DFT results

| formula | symmetry | system | functional | remark | result |
|---|---|---|---|---|---|
| ScRhPt₂ | P4/mmm, No. 123 | uniaxial [100] strain of +1% | optB88-vdW | - | V/N 15.8 Å3/atom |
| Ta₂NbPt | Fm3̄m, No. 225 | - | DFT-PBEsol | without LO-TO splitting | highest-frequency Γ mode without LO–TO splitting 228 1/cm |
| Cs₂RuClBr₅ | I4mm, No. 107 | - | OFR2 | - | electronic DOS in a window of about ±0.2 eV centered on the Fermi energy 0.680 states/eV per atom; spin polarization P close to the Fermi level -99.99 %; maximum atom-resolved spin moment 1.409 Bohr magnetons |
| Mg4HgZnO6 | P-3m1 | - | DFT-PBEsol | - | ΔH_f -2.11 eV per atom |
| fluorite-type platinum dialuminide | Fm3̄m, No. 225 | uniaxial [001] strain of -2.4% | DFT-PBEsol | - | lowest optical phonon frequency at Γ (imaginary shown as negative) 239.1 1/cm |
| CsCaSbCl₆ | P312, No. 149 | - | r²SCAN+D3(BJ)-ATM | - | ΔH_f -1.93 eV per atom |
| GaGe₂P | I4̄2d, No. 122 | - | DFT-PBEsol | - | V/N 21.6 Å3/atom |
| ordered Sr₁.₅Ca₀.₅SO | P4/mmm, No. 123 | - | AM05 | - | polycrystalline shear wave velocity 3.362 km s⁻¹; elastic Debye temperature θ_D 395.9 K |
| GaAl2P3 | P3m1 | -1.2% biaxial strain in the (0001) plane | DFT-PBEsol | - | computed band gap 1.32 eV |
| Ta₂Si (ditantalum silicide) | P3̄m1, No. 164 | -1% (101̄0) biaxial strain | DFT-r2SCAN | - | lowest optical phonon frequency at Γ (imaginary shown as negative) 119.7 1/cm |
| Sc3Zr | Pm-3m | - | DFT-r2SCAN | doubtful | intrinsic resistivity at 300 K 146.6 μΩ cm |
| LaMn₂AlGaC | P4mm, No. 99 | - | MS-PBEl | - | V/N 15.1 Å3/atom |